First-principles data

Within transition-state theory on RPBE with PBEsol's prefactor, a single Rh adatom on Rh(111) under 3% biaxial compressive strain (remark: not checked against measurements) is found to have a rate per path of hopping in the easiest direction (25 °C) of 7.3e+09 s⁻¹, a rate per path of hopping in the easiest direction (100 °C) of 2.3e+10 s⁻¹ and a rate per path of hopping in the easiest direction (250 °C) of 8.2e+10 s⁻¹.
an isolated Cu atom on Ru(0001) precovered with 1/4 monolayer of N was studied in transition-state theory on PBEsol (remark: not checked against measurements; the added element's arrangement is assumed), where its rate per path of hopping in the easiest direction (25 °C) equals 5.3e+09 s⁻¹, its rate per path of hopping in the easiest direction (100 °C) equals 1.7e+10 s⁻¹ and its rate per path of hopping in the easiest direction (250 °C) equals 6.8e+10 s⁻¹.
Within transition-state theory on PBEsol, an individual Ir atom on the (111) surface of Al (remark: the same calculation in r2SCAN+rVV10 missed its lab check on barriers; the adatom is metastable, as it's lower once it enters or rearranges the surface; the prefactor is assumed, and may be tenfold off) is found to have a rate per path of hopping in the easiest direction (25 °C) of 4.7e+08 s⁻¹, a rate per path of hopping in the easiest direction (100 °C) of 3.9e+09 s⁻¹, a rate per path of hopping in the easiest direction (250 °C) of 4.9e+10 s⁻¹ and a rate per path of hopping in the easiest direction (400 °C) of 2.1e+11 s⁻¹.
a single W adatom on Ta(110) with In in a quarter of its top layer was studied in transition-state theory on PBEsol with r²SCAN+rVV10's prefactor (remark: not checked against measurements; probably depends on the cell's size; the added element's arrangement is assumed), where its rate per path of hopping in the easiest direction (25 °C) equals 1.1e-17 s⁻¹, its rate per path of hopping in the easiest direction (100 °C) equals 8.8e-12 s⁻¹, its rate per path of hopping in the easiest direction (250 °C) equals 4.7e-05 s⁻¹ and its rate per path of hopping in the easiest direction (400 °C) equals 0.25 s⁻¹.
Within transition-state theory on r²SCAN+rVV10, a lone Cu adatom on the Ag-alloyed W(110) surface, with Ag in 25% of top-layer sites (remark: not checked against measurements; the added element's arrangement is assumed) is found to have a rate per path of hopping in the easiest direction (25 °C) of 6.6 s⁻¹, a rate per path of hopping in the easiest direction (100 °C) of 1400 s⁻¹, a rate per path of hopping in the easiest direction (250 °C) of 590000 s⁻¹ and a rate per path of hopping in the easiest direction (400 °C) of 1.7e+07 s⁻¹.
a single zinc adatom on the clean tantalum-terminated (0001) surface of θ-TaN was studied in transition-state theory on r²SCAN+rVV10 with rev-vdW-DF2's prefactor (remark: this method missed its lab check on barriers; the slab's magnetism may be an artefact), where its rate per path of hopping in the easiest direction (25 °C) equals 1.1e+08 s⁻¹, its rate per path of hopping in the easiest direction (100 °C) equals 8.2e+08 s⁻¹, its rate per path of hopping in the easiest direction (250 °C) equals 8.3e+09 s⁻¹ and its rate per path of hopping in the easiest direction (400 °C) equals 3e+10 s⁻¹.
a single Ir adatom on Ir(110)-(1×2), with missing rows was studied in transition-state theory on RPBE with r²SCAN+rVV10's prefactor (remark: the same calculation in r2SCAN+rVV10 missed its lab check on barriers), where its rate per path of hopping in the easiest direction (25 °C) equals 3.3e-08 s⁻¹, its rate per path of hopping in the easiest direction (100 °C) equals 0.00029 s⁻¹, its rate per path of hopping in the easiest direction (250 °C) equals 8.9 s⁻¹ and its rate per path of hopping in the easiest direction (400 °C) equals 2700 s⁻¹.
Within transition-state theory on PBEsol, a single Mg adatom on graphene (remark: the same calculation in r2SCAN+rVV10 missed its lab check on barriers; the prefactor is assumed, and may be tenfold off; only a scale, as the barrier is under 3 kT) is found to have a rate per path of hopping in the easiest direction (25 °C) of 5.1e+12 s⁻¹, a rate per path of hopping in the easiest direction (100 °C) of 6.7e+12 s⁻¹, a rate per path of hopping in the easiest direction (250 °C) of 9.8e+12 s⁻¹ and a rate per path of hopping in the easiest direction (400 °C) of 1.3e+13 s⁻¹.
Within transition-state theory on RPBE with PBEsol's prefactor, a single Cu adatom on a bilayer of Co adopting the in-plane lattice of Cu(100) (remark: not checked against measurements; the added element's arrangement is assumed) is found to have a rate per path of hopping in the easiest direction (25 °C) of 430000 s⁻¹, a rate per path of hopping in the easiest direction (100 °C) of 1e+07 s⁻¹, a rate per path of hopping in the easiest direction (250 °C) of 3.8e+08 s⁻¹ and a rate per path of hopping in the easiest direction (400 °C) of 2.8e+09 s⁻¹.
a single H adatom on Ag(111) was studied in transition-state theory on r²SCAN+rVV10 (remark: this method missed its lab check on barriers), where its rate per path of hopping in the easiest direction (25 °C) equals 1.7e+11 s⁻¹ and its rate per path of hopping in the easiest direction (100 °C) equals 4.1e+11 s⁻¹.
Within transition-state theory on PBEsol with r²SCAN+rVV10's prefactor, a single Ag adatom on a monolayer of Ag adopting the in-plane lattice of Mo(110) (remark: not checked against measurements; the clean slab's structure differs between functionals; the added element's arrangement is assumed) is found to have a rate per path of hopping in the easiest direction (25 °C) of 1.5e+08 s⁻¹, a rate per path of hopping in the easiest direction (100 °C) of 9.6e+08 s⁻¹, a rate per path of hopping in the easiest direction (250 °C) of 7.9e+09 s⁻¹ and a rate per path of hopping in the easiest direction (400 °C) of 2.5e+10 s⁻¹.
Within transition-state theory on RPBE with PBEsol's prefactor, an individual O atom on the (111) surface of Pd (remark: the same calculation in r2SCAN+rVV10 missed its lab check on barriers; the slab's magnetism may be an artefact) is found to have a rate per path of hopping in the easiest direction (25 °C) of 58000 s⁻¹, a rate per path of hopping in the easiest direction (100 °C) of 2.6e+06 s⁻¹, a rate per path of hopping in the easiest direction (250 °C) of 1.9e+08 s⁻¹ and a rate per path of hopping in the easiest direction (400 °C) of 2.1e+09 s⁻¹.
an individual S atom on the (111) surface of Ni was studied in transition-state theory on r²SCAN+rVV10 with RPBE's prefactor (remark: this method missed its lab check on barriers), where its rate per path of hopping in the easiest direction (25 °C) equals 2.8e+07 s⁻¹, its rate per path of hopping in the easiest direction (100 °C) equals 3.2e+08 s⁻¹, its rate per path of hopping in the easiest direction (250 °C) equals 5.1e+09 s⁻¹ and its rate per path of hopping in the easiest direction (400 °C) equals 2.4e+10 s⁻¹.
Within transition-state theory on RPBE, a lone Mo adatom on the Pb-alloyed Co(0001) surface, with Pb in 25% of top-layer sites (remark: not checked against measurements; the adatom is metastable, as it's lower once it enters or rearranges the surface; the added element's arrangement is assumed) is found to have a rate per path of hopping in the easiest direction (25 °C) of 2.3e-05 s⁻¹, a rate per path of hopping in the easiest direction (100 °C) of 0.061 s⁻¹, a rate per path of hopping in the easiest direction (250 °C) of 500 s⁻¹ and a rate per path of hopping in the easiest direction (400 °C) of 73000 s⁻¹.
Within transition-state theory on rev-vdW-DF2 with r²SCAN+rVV10's prefactor, a single H adatom on monolayer MoS2 (remark: the same calculation in r2SCAN+rVV10 missed its lab check on barriers) is found to have a rate per path of hopping in the easiest direction (25 °C) of 1.7e+09 s⁻¹, a rate per path of hopping in the easiest direction (100 °C) of 1e+10 s⁻¹, a rate per path of hopping in the easiest direction (250 °C) of 8.9e+10 s⁻¹ and a rate per path of hopping in the easiest direction (400 °C) of 3.1e+11 s⁻¹.
a single Ge adatom on bare Ge(100), with buckled dimers (p(2×2)) was studied in transition-state theory on rev-vdW-DF2 (remark: the same calculation in r2SCAN+rVV10 missed its lab check on barriers; the prefactor is assumed, and may be tenfold off), where its rate per path of hopping in the easiest direction (25 °C) equals 20000 s⁻¹, its rate per path of hopping in the easiest direction (100 °C) equals 1.3e+06 s⁻¹, its rate per path of hopping in the easiest direction (250 °C) equals 1.6e+08 s⁻¹ and its rate per path of hopping in the easiest direction (400 °C) equals 2.4e+09 s⁻¹.
Within transition-state theory on HSE06//r²SCAN+rVV10, an isolated Zr atom on bare Si(100) with tilted surface dimers in p(2×2) order (remark: the same calculation in r2SCAN+rVV10 missed its lab check on barriers; the program warned about an electronic state; assumes that the spin changes freely along the path; the prefactor is assumed, and may be tenfold off) is found to have a rate per path of hopping in the easiest direction (25 °C) of 1.2e-19 s⁻¹, a rate per path of hopping in the easiest direction (100 °C) of 3.5e-13 s⁻¹, a rate per path of hopping in the easiest direction (250 °C) of 9e-06 s⁻¹ and a rate per path of hopping in the easiest direction (400 °C) of 0.12 s⁻¹.
Within transition-state theory on rev-vdW-DF2 with r²SCAN+rVV10's prefactor, a single Rh adatom on bare ZrN(100) (remark: the same calculation in r2SCAN+rVV10 missed its lab check on barriers; the program warned about an electronic state) is found to have a rate per path of hopping in the easiest direction (25 °C) of 0.0087 s⁻¹, a rate per path of hopping in the easiest direction (100 °C) of 6.3 s⁻¹, a rate per path of hopping in the easiest direction (250 °C) of 11000 s⁻¹ and a rate per path of hopping in the easiest direction (400 °C) of 740000 s⁻¹.
Within transition-state theory on rev-vdW-DF2, a single Mg adatom on bare α-quartz SiO2(0001), closed by siloxane bridges (remark: the same calculation in r2SCAN+rVV10 missed its lab check on barriers; the prefactor is assumed, and may be tenfold off; only a scale, as the barrier is under 3 kT) is found to have a rate per path of hopping in the easiest direction (25 °C) of 3.6e+12 s⁻¹, a rate per path of hopping in the easiest direction (100 °C) of 5e+12 s⁻¹, a rate per path of hopping in the easiest direction (250 °C) of 8e+12 s⁻¹ and a rate per path of hopping in the easiest direction (400 °C) of 1.1e+13 s⁻¹.